{"compound": "clean Si(100)-p(2×2) with buckled dimers", "system": "C atom (bonded to 3 H and C; one of 4 alike) of intact adsorbed Hf(NEtMe)4, surface coverage 0.42 nm⁻²", "method": "HSE06 ΔSCF on r²SCAN+rVV10 geometries", "remark": "not checked against measurements", "core-level C 1s binding-energy shift (relative to C bonded to 3 H and C in gaseous Hf(NEtMe)4) [eV]": 0.15}
{"compound": "wurtzite gallium(III) nitride", "system": "Mn_Ga–Li_Ga complex, charge -2, spin 2, about Cs symmetry, nucleus: Mn with 4 N at 1.85 to 2.04 Å, part of the defect and with the most spin", "method": "PBEsol on HSE06 geometries", "remark": "transition-metal guests' couplings missed their lab check; the orbital term is left out, and may be large", "isotropic ⁵⁵Mn hyperfine coupling a [MHz]": -87.0, "axial ⁵⁵Mn hyperfine coupling b (A∥ = a + 2b) [MHz]": -19.6}
{"compound": "amorphous Ta2O5", "system": "reaction Ta-O + H2S → Ta-SH + H-O of one molecule with one Ta-O bond, at one 2.01 Å bond picked for a low transition state, with the attacked Ta bonded to 5 O, and the leaving O to 3 Ta at angles of 100° and 141° to the bond", "method": "r²SCAN+rVV10", "remark": "barely checked against measurements; a learned potential made the glass; probably about 0.2 eV too low, to judge by coupled cluster on molecules; the search is unsure in glasses with a metal; the attacked bond doesn't fully break; the product is barely a minimum", "transition-state energy (relative to the free gas and the empty glass) [eV]": 0.69, "activation barrier (from the molecule's lowest state beside the bond) [eV]": 0.76}
{"compound": "N2H4 on F-precovered Ir(211) (12.8 F/nm²)", "system": "surface cell area 1.09 nm²", "method": "RPBE//rev-vdW-DF2", "remark": "the same calculation in rev-vdW-DF2 missed its lab check on clean surfaces; the layer rearranges into a higher form than its reference, and a lower one may exist", "adsorption energy (negative if bound) [eV]": -2.42, "change in adsorption energy from the clean surface (positive if weaker) [eV]": -1.19}
{"compound": "pyridine adsorbed on Ge(110), with one H on each top Ge atom", "system": "associative (non-dissociative) adsorption at 0.74 nm⁻²", "method": "HSE06-D3//r²SCAN+rVV10", "remark": "not checked against measurements", "adsorption energy (negative if bound) [eV]": -0.44}
{"compound": "Zr-doped Σ7 (0001) twist grain boundary in hcp Ru", "system": "one impurity atom per 1.33 nm²", "method": "r²SCAN", "remark": "only its sign was checked against measurements", "Rice-Wang change in the work of separation per solute atom (negative if embrittling) (solute at its most stable site on either fracture surface) [eV]": -0.85, "change in the work of separation per area (solute at its most stable site on either fracture surface) [J/m²]": -0.10}
{"compound": "the reaction Al(CH3)2Cl* → Al(CH3)Cl* + CH3* on Al-terminated RuAl(100) precovered with 1.9 chd per nm²", "system": "1.61 nm² cell, chd: 1,3-cyclohexadiene", "method": "harmonic transition-state theory on RPBE//rev-vdW-DF2", "remark": "may be too fast, as any rise to the separated fragments isn't counted", "log10 of the forward rate constant in s⁻¹ (200 °C)": 4.0, "log10 of the forward rate constant in s⁻¹ (300 °C)": 5.7, "log10 of the forward rate constant in s⁻¹ (400 °C)": 6.8, "log10 of the reaction probability per collision from the gas (300 °C, if the layer doesn't block it)": -9.5}
{"compound": "magnesium aluminum oxide spinel", "system": "Pd_i center", "method": "r²SCAN with HSE06 band edges", "remark": "a lower state may be missing; less sure for a partly filled d or f shell; an unsure finite-size correction; the host's gap may be too narrow", "transition level above valence band (+3/+2) [eV]": 1.92, "transition level below conduction band (+3/+2) [eV]": 5.26}
{"compound": "Sc(N(CH3)2)3 adsorbed on Al/Sc-terminated Al3Sc(111) precovered with 3.4 CH3CH(CH2)CH3 per nm²", "system": "2.03 nm² cell", "method": "r²SCAN+rVV10//rev-vdW-DF2", "remark": "the same calculation in rev-vdW-DF2 missed its lab check on clean surfaces; it binds differently on the clean surface", "change in adsorption energy from the clean surface (positive if weaker) [eV]": 2.06}
{"compound": "MgZn7Se8", "space_group": "F-43m", "system": "As on Se's site, an ordered alloy, on the 16e site with 4 Zn neighbours at a mean 2.47 Å, in the growth that favours it most, with chemical potentials relative to the elements of -0.22 eV for As and -1.48 eV for Se", "method": "r²SCAN with HSE06 band edges", "remark": "the defect may not keep this charge in a larger cell; not checked against measurements", "formation energy with Fermi level at valence band top (charge +2) [eV]": 0.98}
{"compound": "bare cubic TaN(100), distorted", "system": "N atom (bonded to 2 C and Hf, and to Ta of the surface; N-C 1.47 to 1.48 Å, N-Hf 2.13 Å, N-surface Ta 2.37 Å) of intact adsorbed Hf(NEtMe)4, coverage 0.65 per nm²", "method": "r²SCAN on r²SCAN+rVV10 geometries", "remark": "the thin slab distorts; the surface is metastable, as it has a lower form", "Bader charge of N (ground state) [e]": -1.29}
{"compound": "(101)-oriented alpha-cristobalite SiO2 with a silanol number of 4.9 OH/nm2 (all single silanols)", "system": "reaction Y-O-H* + SiH(NMe2)3 → Y-O-SiH(NMe2)2* + HNMe2 (next cycle's ligand exchange; following O-H* + YCp3 → O-Y(C5H5)2* + CpH and then O-Y(C5H5)2* + H2O → O-Y(C5H5)(OH)* + CpH and then O-Y(C5H5)(OH)* + H2O → O-Y(OH)2* + CpH; the grafted Y is bonded to three O and one OH of the surface), 1.63 nm² supercell", "method": "HSE06-D3(BJ)//r²SCAN+rVV10 with a ωB97M-V cluster correction", "remark": "not checked against measurements; a surface group had already gained or lost an atom, unlike in the equation; the reference surface relaxed to a lower form; the starting fragment isn't quite the equation's", "adsorption energy before reaction (negative if bound) [eV]": -1.18, "reaction energy (from the separated reactants to the separated products) [eV]": -0.90, "reaction energy (from the separated reactants to the adsorbed products, before desorption) [eV]": -1.20, "desorption energy of the gaseous product [eV]": 0.30}
{"compound": "reaction chd* → cyclo[CH2CHCHCHCHCH]* + H* on Mo(110) precovered with 2.3 (EtCp) per nm²", "system": "1.75 nm² cell, chd: 1,3-cyclohexadiene", "method": "harmonic transition-state theory on rev-vdW-DF2", "remark": "this method missed its lab check on clean surfaces' barriers; may be too fast, as any rise to the separated fragments isn't counted", "log10 of the forward rate constant in s⁻¹ (200 °C)": 12.4, "log10 of the forward rate constant in s⁻¹ (300 °C)": 12.6, "log10 of the forward rate constant in s⁻¹ (400 °C)": 12.7}
{"compound": "adsorbate-free Ni(111) surface", "system": "ordered monolayer of the sulfonic acid C12H26O3S (R-SO3H → RSO3* + ½ H2, R = dodecyl), molecular coverage 3.21 nm⁻², 1 per periodic cell", "method": "BEEF-vdW on rev-vdW-DF2 geometries", "remark": "not checked against measurements; uncertain by about 0.2 μB", "change in the ferromagnetic slab's spin moment on coating [μB per molecule]": 0.2}
{"compound": "pseudomorphic Si0.75Ge0.25/Si(001)", "system": "Si atom (bonded to 3 Si at 2.36 to 2.43 Å; 2.1 Å from the defect's centre; 7.5 Å into the Si from the other interface) at a Si vacancy (charge -2; 7.5 Å into the Si from the interface) in a stack", "method": "r²SCAN ΔSCF on HSE06 geometries", "remark": "atoms' shifts narrowly missed their lab check; one small model of the interface; the frozen core made Si's shifts 12% too large in test molecules", "core-level Si 2p binding-energy shift (relative to the same atom without the defect) [eV]": -0.93}
{"compound": "amorphous Ga-Zn oxide (Ga:Zn = 1:1)", "system": "O atom (bonded to 4 Zn; 3.25 Å from the defect) at interstitial H (charge -1; as a hydroxyl; nearest metals Zn at 2.3 Å, Zn at 2.4 Å, Ga at 2.6 Å, Zn at 2.9 Å and Ga at 2.9 Å)", "method": "LAK on r²SCAN geometries", "remark": "such values missed their lab check; a learned potential made the glass; metals trap two of the electrons; includes a lasting rearrangement of the glass", "quadrupole coupling C_Q of ¹⁷O [MHz]": -2.68}